Simulation summary

rev-vdW-DF2 run on TaCl5 adsorbed on θ-TaN(0001) whose next N layer is fully replaced by NH, adsorbed as the whole molecule, 1.12 per square nanometre (remark: not checked against measurements; an idealized termination) finished: adsorption energy (negative if bound) = -0.77 eV
LAK on r2SCAN geometries run on Si (Fd-3m) doped with 1.85 at.% substitutional As (9.2×10²⁰ cm⁻³), periodic neutral impurities, r2SCAN lattice of the undoped host, spin-orbit coupling neglected (remark: not checked against measurements) finished: band velocity relative to the undoped band's (corrected for the array's band folding, at the Fermi surface) = 0.98, spectral weight kept by the unfolded band (at the Fermi surface) = 95 %, share of the band on As (at the Fermi surface) = 5.2 %, share of the band on the replaced atom before doping (at the Fermi surface) = 1.9 %
ωB97M-V//ωB97X-D3(BJ) run on gaseous SiCl2(OEt), name: dichloro(ethoxo)silicon finished: Si 3p share of the orbital emptied by vertical ionization = 30 %, Si 3s share of the orbital emptied by vertical ionization = 26 %, Cl 3p share of the orbital emptied by vertical ionization = 25 %, O 2p share of the orbital emptied by vertical ionization = 11 %, share of the orbital emptied by vertical ionization that lies outside the free atoms' occupied shells = 6 %, root-mean-square radius of the orbital emptied by vertical ionization = 1.8 Å
r2SCAN run on amorphous InGaZnO4 (a-InGaZnO4), Zn atom (neighbours O at 1.88, 1.89, 1.97 and 2.13 Å; nearest metal Ga at 2.92 Å; 4.53 Å from the defect) at an O vacancy (charge +1; the missing O was bonded to 1 Ga and 2 Zn; nearest metals Zn at 1.8 Å, Ga at 1.8 Å, Zn at 2.3 Å, Zn at 2.6 Å and Zn at 3.2 Å) (remark: a learned potential made the glass; it may ionize in a larger cell; this form is never the stable one in HSE06) finished: net s spin on the atom (in its PAW sphere) = 0.004 electrons, net p spin on the atom (in its PAW sphere) = 0.003 electrons, net d spin on the atom (in its PAW sphere) = 0.001 electrons
HSE06 run on Ge(001) with an overlayer of GeO2 (model 2), O atom (bonded to 3 Ge at 1.85 to 1.95 Å; 1.9 Å from the defect's centre; 1.0 Å into the Ge from the interface) at a Ge dangling bond (backed by two O and one Ge) (charge +1; 0.2 Å into the amorphous GeO2 from the interface) in a stack (remark: one small model of the interface) finished: intrinsic-atomic-orbital (IAO) charge of O (ground state) = -0.78 e
rev-vdW-DF2 run on Cu(CF3C(O)CC(CF3)O)(cod) adsorbed on Cu(111), cod: 1,5-cyclooctadiene (remark: this method missed its lab check; some starts fell apart, so it may be short-lived) finished: formation energy (against Cu(s), CH4(g), H2O(g), HF(g) and H2(g)) = 17.44 eV
HSE06-D3//r2SCAN+rVV10 run on SiH2Cl2 adsorbed on GaN(0001) with OH on 3/4 of the top Ga atoms and H2O on the remaining 1/4, adsorbed as the whole molecule, 0.95 per square nanometre (remark: not checked against measurements; the slab has an unscreened polarization field; the surface is metastable, as it has a lower form; at best metastable, as a reacted form is lower in r2SCAN+rVV10; a bond of the surface opens) finished: adsorption energy (negative if bound) = -0.78 eV
harmonic transition-state theory on RPBE//rev-vdW-DF2 run on SiClI(ads) → SiI(ads) + Cl(ads) on Si-terminated tetragonal WSi2(112) finished: log10 of the forward rate constant in s⁻¹ (200 °C) = 9.3, log10 of the forward rate constant in s⁻¹ (300 °C) = 9.8, log10 of the forward rate constant in s⁻¹ (400 °C) = 10.2, log10 of the backward rate constant in s⁻¹ (300 °C, per site at unit coverages) = 5.8
transition-state theory on optB88-vdW//r2SCAN+rVV10 run on clean cobalt (0001) surface, tetrakis(dimethylamido)hafnium adsorbed on a full inhibitor layer of acetic acid (bound by AcOH → C2H3O2* + ½ H2; 6.8 per nm²), lateral cell area: 1.47 nm² (remark: not checked against measurements; with estimated vibrations) finished: log10 of the rate constant of molecular desorption in s⁻¹ (150 °C) = 10.7, log10 of the rate constant of molecular desorption in s⁻¹ (250 °C) = 12.3
CCSD(T)//ωB97X-D3(BJ) run on cleavage of the GeO–OH bond in gas-phase GeO(OH) (remark: not checked against measurements) finished: bond dissociation energy at 0 K = 1.53 eV
r2SCAN+rVV10 run on a-SiO2 with a surface OH coverage of 4.1 per nm², tricarbonyl(trimethylenemethane)ruthenium adsorbed on a full inhibitor layer of pivalic acid (bound by tBuCOOH + OH* → C5H9O2* + H2O; 2.8 per nm²), lateral cell area: 1.45 nm² (remark: one patch of a glass that a learned potential made; the slab has a lower form) finished: shortest distance from the molecule's H to an inhibitor's O = 2.47 Å, height of the precursor's Ru above the undisturbed layer's top heavy atom = 0.0 Å, net Bader charge of the adsorbed molecule = 0.00 e
r2SCAN+rVV10 run on a-TiO2 with a surface OH coverage of 4.1 per nm², reaction O-H* + Hf(NMe2)4 → O-Hf(NMe2)3* + HNMe2 (Hf(NMe2)4 = tetrakis(dimethylamido)hafnium) at a full inhibitor layer of pyridine (bound by pyridine + H* → C5H6N*; 1.4 per nm²), less one molecule per cell,, lateral cell area: 1.46 nm² (remark: not checked against measurements; from a constrained structure, not a true saddle; one patch of a glass that a learned potential made) finished: transition-state energy (relative to the separated reactants) = -2.27 eV, activation barrier (from the adsorbed state) = 0.04 eV, shift of the transition-state energy by the inhibitor (inhibited less uninhibited surface, each at its best site) = -0.08 eV
HSE06 run on O vacancy near the amorphous SiO2/amorphous InGaZnO4 interface (model 2), at a depth of 4.4 Å in amorphous InGaZnO4 from interface 2, with 1 Ga, 1 In and 1 Zn nearest neighbors (remark: one site in one model; one charge is only metastable; the glass itself may hold the carrier; the defect moves or rebonds away from this site; not converged with the cell's size; a lower structure may be missing; this method missed its lab check; includes rebonding) finished: mass-weighted displacement ΔQ between the charge states (+2/0) = 30.9 amu^½ Å
LDA run on wurtzite GaN with Sr on 16.7% of the cation sites and Ge on 16.7% of the cation sites, stress-free, one quasi-random Ga32Sr8Ge8N48 cell (remark: not checked against measurements; linear only in small fields; linear only in small strains; functionals disagree widely) finished: electromechanical coupling kt² = 0.4 %
r2SCAN run on amorphous indium zinc oxide with an atomic In:Zn ratio of 2:1, O atom (bonded to 4 In; 3.38 Å from the defect) at interstitial H (charge +1; as a hydroxyl; nearest metals In at 2.4 Å, In at 2.7 Å, In at 2.8 Å, In at 2.9 Å and In at 3.3 Å) (remark: not checked against measurements; a learned potential made the glass; without the cell's charged background, about 0.2 eV higher per unit of positive charge; with the core hole its sign may differ) finished: initial-state O 1s binding-energy shift (relative to its element's mean in the defect-free film) = 0.07 eV, initial-state O 1s binding-energy shift (relative to the same atom without the defect) = 0.22 eV
PBEsol on r2SCAN+rVV10 geometries run on Pca2_1 ZrO2 (001) slab in vacuum (4 cation layers), c is the polar axis, 2 O per 27 Å² exchanged for F on each surface (2 F per O), faces assigned from the as-cleaved polarization (remark: not checked against measurements) finished: energy of the crystal that it was cut from relative to the bulk monoclinic (P21/c) phase = 52.3 meV per cation
r2SCAN run on Si [Fd-3m], substitutional As on the Si site at the interstitial-type Frank partial dislocation, Burgers vector 1/3⟨111⟩, line along ⟨110⟩, fault plane (111), core structure: 5/7 ring, with every atom fourfold, one defect per 15.4 Å of line finished: distance from As to its nearest atom (at the core, charge +1) = 2.31 Å, Löwdin charge of As (at the core, charge +1) = 0.08 e, distance of its best site from the core's centre (charge +1) = 3.4 Å, excess Voronoi volume of its best site in the clean core (charge +1) = -11.2 %
RPBE//rev-vdW-DF2 run on surface reaction HCOOH(ads) → HCOO(ads) + H(ads) on Ru(0001) precovered with 1.3 ethylcyclopentadienyl groups per nm², simulation cell of 1.59 nm² in the surface plane (remark: not checked against measurements) finished: reaction energy (each species adsorbed separately) = -0.72 eV
B3LYP-D4/C-PCM run on third intermediate in the aqueous cleavage of the Si-N bond of Si(OH)3-NHBH2 (a cluster model of SiBN) by HF with H3O⁺, 3 further explicit waters, etchant at 1 mol/L, its parts already together, associative path; at this point: adduct finished: Si-N distance (bond to the leaving group) = 2.099 Å, Si-F distance (new bond) = 1.679 Å, angle between the new bond and the bond to the leaving group = 179 degrees
ωB97X-D3(BJ) run on gaseous NbMe5⁺, doublet, cation of: pentamethylniobium finished: zero-point energy = 4.691 eV
ωB97M-V//ωB97X-D3(BJ) run on Br⁺ elimination from MoBr5⁺ in vacuum to yield MoBr4 (remark: not checked against measurements; unsure, as CCSD(T) disagrees; a ground state's spin is unsure) finished: dissociation energy at 0 K = 3.57 eV
r2SCAN ΔSCF on r2SCAN+rVV10 geometries run on clean Cu2O(111) surface, Cl atom (in Cl3Hf; bonded to Hf, and to Cu of the surface; one of 2 alike) of the adsorbed product of the step HfCl4 → HfCl3* + Cl*, 0.81 nm⁻² coverage (remark: not checked against measurements; another termination may be more stable; the surface is metastable, as it has a lower form; the product may have lower forms) finished: initial-state part of the Cl 2p3/2 shift (relative to Cl bonded to Hf in gaseous HfCl4) = -0.12 eV
PBEsol on rescaled r2SCAN geometries run on NbN [P-6m2], neutral missing niobium atom, reference state for the removed atom: pure Nb (remark: not checked against measurements) finished: defect formation energy = 3.7 eV
rev-vdW-DF2 run on unmodified HfO2(001) in the monoclinic phase, ordered monolayer of the phosphonic acid C18H39O3P (R-PO(OH)2 → RPO3H* + H*, R = octadecyl, H* on a surface anion), surface density 3.79 molecules per nm², 1 in each cell (remark: not checked against measurements) finished: reaction energy per molecule (from the uncoated surface and the gas, negative if favourable) = -4.87 eV, reaction energy per area (from the uncoated surface and the gas, negative if favourable) = -18.5 eV/nm²
r2SCAN+rVV10 run on non-crystalline Hf2Si2O5N2, reaction Si-O + HF → Si-F + H-O of one molecule with one Si-O bond, at one 1.68 Å bond picked as typical, with the attacked Si bonded to 2 O and 2 N, and the leaving O to 1 Si and 2 Hf at angles of 92° and 127° to the bond, at the transition state (remark: a learned potential made the glass; other bonds change too; the highest of 2 saddles; the attacked bond doesn't fully break; a higher saddle may lie on the way) finished: Bader charge of the attacked Si = 3.14 e, Bader charge of the leaving O = -1.47 e, Bader charge of the molecule's F = -0.80 e, Bader charge of the transferred H = 0.67 e
r2SCAN run on excess Co atom in non-crystalline Si2N2O, defect charge 0, ensemble average over cells (remark: a learned potential made the glass; charge or spin leaves the guest in some cells; an electronic state is unsure) finished: Bader charge of Co (at the transition state of migration) = 0.64 e, net spin moment (at the transition state of migration) = 1 μB, distance from Co to its nearest atom (at the transition state of migration) = 2.03 Å, strain energy of the glass (at the transition state of migration) = 1.98 eV
ωB97M-V//ωB97X-D3(BJ) run on H + TaCl5 → HCl + TaCl4 (abstraction, gas phase) (remark: this method missed its lab check on transition metals' reaction enthalpies; strong spin-orbit coupling is left out) finished: reaction enthalpy at 298 K = -89.8 kJ/mol, Gibbs energy of reaction at 100 °C and 1 bar = -110.8 kJ/mol, Gibbs energy of reaction at 200 °C and 1 bar = -115.9 kJ/mol, Gibbs energy of reaction at 300 °C and 1 bar = -120.7 kJ/mol, Gibbs energy of reaction at 400 °C and 1 bar = -125.2 kJ/mol
rev-vdW-DF2 run on bare Mo(110) substrate, ordered monolayer of the phosphonic acid C2H7O3P (R-PO(OH)2 → RPO3H* + ½ H2, R = ethyl) (remark: this kind of calculation missed its lab check) finished: packing density with the lowest energy per molecule (out of 3.58, 4.09 and 4.77) = 4.77 molecules/nm²
ωB97M-V/SMD//B3LYP-D4 run on H2F3⁻-induced splitting of the Si–N bond of the water-solvated silicon nitride cluster SiF3-N(SiH3)2, explicit solvation by 3 further H2O, 1 mol dm⁻³ etchant, by an associative mechanism (remark: this method missed its lab check; the change with temperature is unreliable; ωB97M-V's Si-N barriers are far below those from measured etch rates) finished: Gibbs energy barrier at 80 °C (largest rise from the reactants or any minimum reached first) = 36.8 kJ/mol, log10 of the Eyring rate per bond in s⁻¹ (80 °C, 1 mol/L of etchant) = 7.4
r2SCAN-D4//ωB97X-D3(BJ) run on gas-phase dissociative electron attachment e⁻ + MgH(NEtMe) → Mg(NEtMe)⁻ + H (remark: not checked against measurements) finished: thermochemical threshold energy at 0 K = 1.85 eV
r2SCAN on r2SCAN+rVV10 geometries run on uncovered (111) face of In2O3 in its bixbyite form, O atom (in C5H7O2; bonded to C, and to In of the surface; one of 2 alike) of reacted acetylacetone (enol) (split into C5H7O2 (on In) and H (on O)), 0.56 nm⁻² coverage (remark: other products may be lower) finished: Bader charge of O (ground state) = -1.24 e, Bader charge of O (with the core hole, counting its charge) = -0.74 e, adsorbate's gain of Bader electrons with the core hole (which overstates the charge transfer) = 0.21
RPBE//rev-vdW-DF2 run on CHCHC adsorbed on Si-terminated C49-TiSi2(021) (axes a < c < b) (remark: the same calculation in rev-vdW-DF2 missed its lab check) finished: formation energy (against CH4(g) and H2(g)) = 4.10 eV